crystal & symmetry & functional & bulk modulus K [GPa] \\
\hline
In8P7As & F-43m & GFN1-xTB (tight binding) & 66 \\